| compound | symmetry | system | theory | remark | highest phonon wavenumber at q = 0 (without LO–TO splitting) [1/cm] |
|---|---|---|---|---|---|
| monoclinic CuPt$_7$Ge$_2$ | Cm, No. 8 | - | r2SCAN meta-GGA | without LO-TO splitting | 263 |
| orthorhombic Cd$_3$Hg$_2$S$_4$Te | Imm2, No. 44 | biaxially strained by -1.5% in the (100) plane | Stillinger-Weber (force field) | without LO-TO splitting | 380 |
| GaVO4 | Cmcm | - | r2SCAN meta-GGA | without LO-TO splitting | 971 |
| orthorhombic LaIrRh | Imma, No. 74 | - | HSE06 hybrid DFT | without LO-TO splitting | 220 |
| Cs5CuO2Te | P4/mmm | at 0.5 GPa | r2SCAN+D3(BJ)-ATM | without LO-TO splitting | 624 |
| cubic ScAg$_5$ | F$\bar{4}$3m, No. 216 | - | r2SCAN meta-GGA | without LO-TO splitting | 275 |
| monoclinic CsAlSe$_3$ | Cc, No. 9 | biaxially strained by -0.8% in the (001) plane | PET-OMAD-S (machine-learned potential) | without LO-TO splitting | 392 |
| orthorhombic BeHg$_2$ZnTe$_4$ | Pmm2, No. 25 | - | DFT (PBEsol) | without LO-TO splitting | 421 |
| orthorhombic TaIr | Cmcm, No. 63 | - | DFT (PBEsol) | without LO-TO splitting | 198 |
| cubic LaRu$_2$ | Fd$\bar{3}$m, No. 227 | using the LaCo$_2$ cell parameters | HSE06 hybrid DFT | without LO-TO splitting | 246 |
| trigonal Mg$_3$Zn$_3$S$_4$Se$_2$ | P3m1, No. 156 | - | DFT (PBEsol) | without LO-TO splitting | 396 |
| tetragonal RuSi$_2$ | P4/mmm, No. 123 | - | DFT-LDA | without LO-TO splitting | 570 |
| tetragonal Zr$_5$Co | P4/mmm, No. 123 | +4.5% shear, axes [100] and [001] | DFT (PBEsol) | without LO-TO splitting | 208 |
| Ba2ZnGe | Fm-3m | on the lattice of Ba2ZnSn | SevenNet-0 (machine-learned potential) | without LO-TO splitting | 56 |
| IrRhZnGa | F-43m | -3% biaxial strain in the (110) plane | DFT (PBEsol) | without LO-TO splitting | 270 |
| In7Sn2 | P-31m | -0.8% biaxial strain in the (11-20) plane | HSE06 hybrid DFT | without LO-TO splitting | 106 |
| Nb4AsP3 | C2 | - | PET-OMat-S (machine-learned potential) | without LO-TO splitting | 380 |
| orthorhombic NaAgTe | Cmme, No. 67 | - | PET-MAD-S 1.6+D3(BJ) (machine-learned potential) | without LO-TO splitting | 208 |
| rhombohedral ordered Mg$_{0.5}$Zn$_{0.5}$Se | R$\bar{3}$m, No. 166 | - | DFT-LDA | without LO-TO splitting | 275 |
| triclinic KAgCaSeS | P$\bar{1}$, No. 2 | - | PET-MAD-S 1.6 (machine-learned potential) | without LO-TO splitting | 331 |
| tetragonal MgTe (magnesium telluride) | P4$_2$/mnm, No. 136 | - | DFT (PBEsol) | without LO-TO splitting | 274 |
| tetragonal LaHfIr$_2$ | P4/mmm, No. 123 | - | r2SCAN meta-GGA | without LO-TO splitting | 175 |
| trigonal Ni$_2$In$_3$ | P$\bar{3}$m1, No. 164 | biaxially strained by +1% in the (11$\bar{2}$0) plane | r2SCAN meta-GGA | without LO-TO splitting | 199 |
| K2Na4BiAs | Pmm2 | - | r2SCAN meta-GGA | without LO-TO splitting | 206 |